| Crystal | Space group | System | Theory | Remark | Total magnetic moment per atom [μB/atom] | expt. |
|---|---|---|---|---|---|---|
| trigonal InCdVBr₆ | #149 | - | HSE06 | - | 0.2 | - |
| trigonal RuCoPbO₆ | #149 | P = 2 GPa | v2-sregTM | - | 0.1 | - |
| orthorhombic MnFe₂Al₃ | #65 | - | AM05 | - | 0.0 | - |
| cubic MnRhPtGa | #216 | using the MnRhPtAl cell parameters | rSCAN | - | 1.2 | - |
| VPd2Pt | P4/mmm | -1.6% biaxial strain in the (100) plane | r2SCAN | - | 0.3 | - |
| rhombohedral VGaF₆ | #148 | - | PBEsol+SOC | - | 0.2 | - |
| VClBr3 | Pmn21 | - | r2SCAN+D3(BJ) | - | 0.2 | - |
| cubic Fe₃Ge | #223 | - | HSE06 | - | 2.1 | Fe3Ge (ε (hexagonal), P63/mmc): saturation moment per atom = 1.65 μB |
| tetragonal LaCo₂Si₂ | #139 | using the LaOs₂Si₂ cell parameters | BEEF-vdW | - | 0.3 | - |
| MnCoPtNi | Pmmm | +1.5% biaxial strain in the (001) plane | MVS | - | 1.7 | - |
| MnPd2PtO6 | Cmmm | +1.5% biaxial strain in the (001) plane | LDA+U | - | 0.4 | - |
| tetragonal CaMo₂O₄ | #141 | - | PBEsol+U+SOC | - | 0.0 | - |
| tetragonal FeIrCu₂ | #99 | - | HSE06 | not the ground state | 0.9 | - |
| cubic V₃Ag | #223 | - | HSE06 | - | 0.6 | - |
| MnIrCoGe | F-43m | at 12 GPa | r2SCAN-L | - | 1.3 | - |
| cubic Fr₂MoCuI₆ | #225 | P = 1.5 GPa | BEEF-vdW | not the ground state | 0.3 | - |
| orthorhombic Mn₂Co₃Al | #65 | +1.5% (100) biaxial strain | r2SCAN+rVV10 | - | 1.3 | - |
| cubic HfRuCoZn | #216 | using the HfRuCoAl cell parameters | r2SCAN | - | 0.1 | - |
| VGaF3 | Pm-3m | - | PBEsol+SOC | - | 0.0 | - |
| trigonal MoPtTe₄ | #164 | - | LDA | - | 0.0 | - |
| tetragonal Mn₂Fe₂N | #123 | - | HSE06 | - | 2.6 | - |
| L21 ScCo₂Sn | - | - | MS2 | - | 0.3 | saturation moment per atom = 0.255 μB (at 4.2 or 5 K) |
| Ca2FeO2F2 | I4/mmm | - | HSE06 | - | 0.6 | - |
| tetragonal V₂MnIr₂Ru | #107 | - | HSE06 | - | 1.2 | - |
| tetragonal FeCo₂Pt | #123 | - | mBEEF | - | 1.8 | - |
| trigonal Ru₂Al | #164 | - | HSE06 | not the ground state | 0.3 | - |
| Li2GaVO4 | I-4 | - | TASK | - | 0.2 | - |
| Mg2CoZn2Cd | C2/m | - | r2SCAN | - | 0.2 | - |
| hexagonal MoCu₂Al | #194 | - | r2SCAN | - | 0.3 | - |
| TaNi2Al | Fm-3m | on the lattice of TaNi2Ga | r2SCAN | - | 0.0 | - |
| triclinic MnCo₂S₄ | #2 | - | PBEsol | not the ground state | 0.0 | - |
| tetragonal TiAu₂Cu | #123 | - | AM05 | - | 0.0 | - |